Computed values

Formula, Case, Method, Remark, Transition level above valence band of bixbyite In2O3 (+1/0) [eV]
near-interfacial H_i defect in a heterostructure of a-Al2O3 on bixbyite In2O3(001), "site 2.3 Å deep in the bixbyite In2O3 from interface 1, bound to 1 O (charge +1) or to 2 In (charge -1)", HISS, one site in one model; one charge is only metastable; the same calculation in HSE06 missed its lab check, 6.12